Computed values

Task: estimate the r²SCAN result for orthorhombic NiZr [Pmma].
Answer: ε1 at 633 nm 2.9 and imaginary part of the dielectric function at 633 nm 21